r²SCAN run on Au1 O3 Y1 (Pbcm) finished: computed band gap = 2.50 eV
r2SCAN+rVV10 run on S3 Sb1 V1 (Pnma) finished: band centre from the valence band top (filled shells, S 3p) = -3.56 eV